Calculated properties

## H2 on H/Mo(110) at an H precoverage of 10.7 atoms/nm², periodic surface cell of 1.12 square nanometres
rev-vdW-DF2 results
remark: it may split as it lands
shortest adsorbate-to-substrate H–Mo bond distance: 1.92 Å
H-H bond length of the adsorbed species: 0.85 Å